Calculated properties

Task: estimate the r2SCAN on HSE06 geometries result for Hf on Al's site next to S on N's site in wurtzite AlN in P63mc (charge +1, spin 1/2, about Cs symmetry, nucleus: N with 4 Al at 1.96 to 1.98 Å and 1 Hf at 2.40 Å, 2.4 Å from the atom with the most spin) (remark: in a test radical the isotropic part was over 25% off the all-electron value).
Answer: ¹⁴N Fermi contact hyperfine constant 0.23 MHz and ¹⁴N dipolar HFCC A$_{dip}$ (A∥ = A$_{iso}$ + 2A_dip) 0.96 MHz